compound, space group, theory, remark, result
In2Ga3P3As2, R3m, MACE-MPA-0 (machine-learned potential), -, G_VRH 30.24 GPa; aggregate Young's modulus Y (VRH) 78.57 GPa; elastic tensor component C11 109.9 GPa; elastic tensor component C12 43.82 GPa; elastic tensor component C13 37.86 GPa; elastic tensor component C33 128.8 GPa
PdRuZr4, No. 123, SevenNet-l3i5 (machine-learned potential), doubtful: it relaxed to a cell whose proportions differ from the given one's by over 8%, G_VRH 21.64 GPa; aggregate Young's modulus Y (VRH) 60.70 GPa; elastic tensor component C11 162.2 GPa; elastic tensor component C12 111.2 GPa; elastic tensor component C13 95.56 GPa; elastic tensor component C33 94.12 GPa
WNbTa2C2, No. 156, MACE-MPA-0 (machine-learned potential), -, G_VRH 91.68 GPa; aggregate Young's modulus Y (VRH) 244.8 GPa; elastic tensor component C11 411.2 GPa; elastic tensor component C12 155.0 GPa; elastic tensor component C13 162.2 GPa; elastic tensor component C33 445.6 GPa
BiCuSrSe3, No. 11, GGA-PBEsol, -, G_VRH 23.38 GPa; aggregate Young's modulus Y (VRH) 59.95 GPa; polycrystalline Poisson's ratio ν (Hill average) 0.282; longitudinal wave velocity of the polycrystalline aggregate 3.459 km s⁻¹; aggregate shear-wave velocity VS 1.905 km s⁻¹
Bi4Se4IBr3, No. 8, PET-OMat-S+D3(BJ) (machine-learned potential), -, G_VRH 9.24 GPa; aggregate Young's modulus Y (VRH) 23.96 GPa; max. Γ phonon freq. (computed cell) 179.2 1/cm; enthalpy of mixing ΔH_mix from the P21/m end members BiSeI and BiSeBr 1.444 meV/atom; polycrystalline Poisson's ratio ν (Hill average) 0.296
AgMo, No. 38, PET-OMat-S (machine-learned potential), -, G_VRH 53.43 GPa; aggregate Young's modulus Y (VRH) 140.0 GPa; polycrystalline Poisson's ratio ν (Hill average) 0.310; longitudinal wave velocity of the polycrystalline aggregate 4.418 km s⁻¹; aggregate shear-wave velocity VS 2.316 km s⁻¹; Debye temperature derived from elastic moduli 300.0 K
BiFrF6, No. 148, SOGGA, -, G_VRH 5.75 GPa; aggregate Young's modulus Y (VRH) 14.72 GPa; elastic tensor component C11 22.78 GPa; elastic tensor component C12 5.88 GPa; elastic tensor component C13 4.11 GPa
Cu3HfS4, No. 121, PET-MAD-S 1.6 (machine-learned potential), -, G_VRH 17.30 GPa; aggregate Young's modulus Y (VRH) 48.51 GPa; elastic tensor component C11 98.26 GPa; elastic tensor component C12 76.01 GPa; elastic tensor component C13 74.30 GPa; elastic tensor component C33 96.36 GPa
GeSi3O8, No. 65, GGA-PBEsol, -, G_VRH 188.2 GPa; aggregate Young's modulus Y (VRH) 460.6 GPa; polycrystalline Poisson's ratio ν (Hill average) 0.224; longitudinal wave velocity of the polycrystalline aggregate 10.51 km s⁻¹; aggregate shear-wave velocity VS 6.272 km s⁻¹
Co4HfSc, No. 216, PET-OMat-S (machine-learned potential), -, G_VRH 65.46 GPa; aggregate Young's modulus Y (VRH) 171.4 GPa; elastic tensor component C11 220.1 GPa; elastic tensor component C12 114.0 GPa; elastic tensor component C44 75.37 GPa; polycrystalline Poisson's ratio ν (Hill average) 0.309
SrCa4O5, No. 87, GGA-PBEsol, -, G_VRH 74.19 GPa; aggregate Young's modulus Y (VRH) 181.8 GPa; elastic tensor component C11 214.1 GPa; elastic tensor component C12 61.11 GPa; elastic tensor component C13 56.48 GPa
CoRhTa, No. 194, MACE-MPA-0 (machine-learned potential), -, G_VRH 111.2 GPa; aggregate Young's modulus Y (VRH) 294.7 GPa; elastic tensor component C11 452.3 GPa; elastic tensor component C12 233.1 GPa; elastic tensor component C13 162.1 GPa; elastic tensor component C33 503.2 GPa